Computed values

Hf4Zr2MnZn5 (Cm); r2SCAN meta-GGA; formation enthalpy -0.22 eV/atom
Cd2Si2As3P (C2); r2SCAN meta-GGA; formation enthalpy -0.23 eV/atom
Y2CuAs2 (P63/mmc); r2SCAN meta-GGA; formation enthalpy -1.37 eV/atom
LuYO4 (Cm); DFT (PBEsol); formation enthalpy -3.03 eV/atom
SrPbTa2O7 (C2); SevenNet-l3i5 (machine-learned potential); formation enthalpy -2.62 eV/atom
Ta2W2O11 (R-3m); r²SCAN+D3(BJ); formation enthalpy -2.64 eV/atom
Ag5Cu3 (C2/m); HSE06 hybrid DFT (remark: doubtful: it includes the strain energy of another functional's geometry); formation enthalpy 0.06 eV/atom
WAl (P4/nmm); PET-OMAD-S (machine-learned potential); formation enthalpy -0.09 eV/atom
Co2NiSi3 (P-3m1); r²SCAN+rVV10; formation enthalpy -0.31 eV/atom
V3MoB4 (Pm); DFT-LDA (remark: doubtful: it includes the strain energy of another functional's geometry); formation enthalpy -0.80 eV/atom
Ti3ZnAl2 (P4/mmm); vdW-DF2 (remark: doubtful: it includes the strain energy of another functional's geometry); formation enthalpy -0.31 eV/atom
Y3CuAl3Ge2 (P-62m); DFT (PBEsol); formation enthalpy -0.72 eV/atom
FrRbK2BrCl3 (Pm); DFT (PBEsol); formation enthalpy -1.92 eV/atom
TaSe4 (P4/mcc); HSE06 hybrid DFT (remark: doubtful: it includes the strain energy of another functional's geometry); formation enthalpy -0.55 eV/atom
ScZr2Zn3 (P4/mmm); r2SCAN meta-GGA; formation enthalpy -0.35 eV/atom
La2Zn2CdGa2 (C2/m); DFT (PBEsol); formation enthalpy -0.48 eV/atom
InGaAlTe3 (Cm); rev-vdW-DF2; formation enthalpy -0.33 eV/atom
Ni4Au2Sn7 (C2/m); MACE-MPA-0 (machine-learned potential); formation enthalpy -0.21 eV/atom
Sc6Ru3Ir2 (Immm); MACE-MPA-0 (machine-learned potential); formation enthalpy -0.68 eV/atom
Mo5Al3 (I4/mcm); PET-MAD-S 1.6 (machine-learned potential); formation enthalpy -0.17 eV/atom
Sc3HfSn2C2 (P3m1); PET-MAD-S 1.6 (machine-learned potential); formation enthalpy -0.83 eV/atom
IrPtGe2 (P21/m); HSE06 hybrid DFT (remark: doubtful: it includes the strain energy of another functional's geometry); formation enthalpy -0.59 eV/atom
AuCoO2 (R-3m); r2SCAN meta-GGA; formation enthalpy -0.94 eV/atom
Al2In4N5As (Cm); MACE-MPA-0 (machine-learned potential); formation enthalpy -0.33 eV/atom